Simulation summary

| Compound | Space group | System | Theory | Remark | Result |
|---|---|---|---|---|---|
| OH-terminated α-cristobalite SiO₂(101) with 4.9 single Si-OH groups per nm² | - | band of the O-H stretch of weakly hydrogen-bonded OH bonded to Si (the higher in wavenumber of 2 such; one mode per cell) at the reacting site before the step O-HfI3* + NH3 → O-HfI2(NH2)* + HI (earlier: HfI4 binds at O-H and loses I as HI), 1.6 nm² cell | rev-vdW-DF2 | - | mean length of the stretching bonds 0.974 Å |
| TiSi2 | Cmcm | free-standing 0.71 nm thick (001) film, 4 atomic layers | PBEsol on rescaled r²SCAN geometries | - | density of states at the Fermi level 0.517 states/(eV atom) |
| diffusion of the Sc self-interstitial along the coincidence interface of Al3Sc(111) with N-terminated wurtzite AlN(000-1) | - | matched at 4:13 surface cells, rotated by 13.9°, AlN strained by 3.2% and 3.2% | PBEsol | the same calculation in r2SCAN missed its lab check; an idealized interface; the defect's lowest form includes an antisite, and might come apart; a path might leave an antisite behind; may depend on the cell's width | migration barrier (along [10-1]) 2.72 eV; migration barrier (along [-12-1]) 2.72 eV; migration barrier in the easiest direction minus the bulk's 1.90 eV; migration barrier in the easiest direction minus the bulk's, plus the segregation energy -2.32 eV |
| reaction Ni(dmap)2* → Ni(dmap)* + dmap* on Al/Ni-terminated NiAl(110) precovered with 7.3 CH3 per nm² | - | 1.64 nm² cell, dmap: 1-dimethylamino-2-propoxide | rev-vdW-DF2 | this method missed its lab check on clean surfaces' barriers; the clean surface was searched harder than the layer; only an estimate, as no saddle converged; it binds differently on the clean surface; DFT didn't follow the whole path; the clean surface's value is doubtful | energy of the transition state less that on the clean surface, both relative to the gas 2.51 eV |